| Compound | Symmetry | System | Functional | Result |
|---|---|---|---|---|
| trigonal TaMoSe2Te2 | P3m1, no. 156 | antimony incorporated on the tellurium sublattice (Sb_{Te}) (site 1 of 4), 1 out of 12 | rVV10 | DOS near E_F (about ±0.4 eV) 0.671 states/eV per atom; spin polarisation in the vicinity of the Fermi level -0.88 % |
| Hf2TiNi4Ge4 | Immm | neutral Ge-on-Ni antisite, 33-atom cell | HSE | DOS near E_F (about ±0.4 eV) 0.315 states/eV per atom |